Calculated properties

When a surface O atom (bonded to H and Si, and to Hf of the adsorbate; level with the adsorbate-free surface's top heavy atom) beside the adsorbed product of the step O-Hf(OMe)3* + H2S → O-Hf(OMe)2(SH)* + MeOH (earlier: Hf(OMe)4 monomer binds at O-H and loses OMe as MeOH) on α-cristobalite SiO2(101) surface with 4.9 single silanol groups per nm² (adsorbed at a surface density of 0.61 × 10¹⁴ per cm²) is calculated with r2SCAN ΔSCF on r2SCAN+rVV10 geometries (remark: its lab check passed, but had no case like this; the product may have lower forms), the O 1s core ionization energy (relative to the vacuum level of the surface with no adsorbate, calibrated using one experimental peak) is 539.38 eV, the oxygen 1s core-electron binding energy shift (ΔCEBE) from the same level in the substrate is 1.40 eV, the initial-state contribution to the O 1s core-level shift relative to the substrate peak is 1.25 eV and the final-state contribution to the O 1s core-level shift relative to the substrate peak is 0.15 eV. We ran r²SCAN on a Zn atom (bonded to 5 O; 2.83 Å from the defect) at an O vacancy (charge +2; the missing O was bonded to 1 In, 1 Ga and 1 Zn; nearest metals Zn at 2.3 Å, Zn at 2.8 Å, Ga at 3.0 Å, Ga at 3.0 Å and In at 3.2 Å) in amorphous InGaZnO4 (cooled at 3 K/ps) (remark: not checked against measurements; a learned potential made the glass; without the cell's charged background, about 0.2 eV higher per unit of positive charge; with the core hole its sign may differ) and found that its initial-state Zn 1s binding energy relative to the average for zinc in the defect-free film is 0.21 eV and its Zn 1s binding energy shift in the initial-state approximation, relative to the same atom without the defect is 0.03 eV.